Simulation summary

At the RPBE//rev-vdW-DF2 level, the reaction cyclo[CH2CH2CHCHCH]* → CpH* + H* on Al-terminated γ-TiAl(110) (remark: not checked against measurements) shows a reaction energy with each species adsorbed separately of 0.17 eV.

At the ωB97M-V//r2SCAN+rVV10 level, the reaction SiH2(g) → SiH2* (addition to dangling bonds; one Si atom bonds to the bare site) at a bare C atom on otherwise H-covered (000-1) surface of 4H-SiC (with an H-terminated C neighbour, 0.98 nm² supercell) (remark: not checked against measurements; a structure isn't fully relaxed) shows an E(product) − E(separated reactants) of -3.33 eV.